Computed values

compound & case & theory & remark & segregation energy from a substitutional site in bulk Au (negative if bound) [eV] \\
\hline
sigma-5 (310)[001] symmetric tilt grain boundary in fcc Au with S impurity & solute on the Au site 0.8 Å away from the interface plane, boundary area of 0.54 nm² per solute atom & r²SCAN & this method missed its lab check & -0.62 \\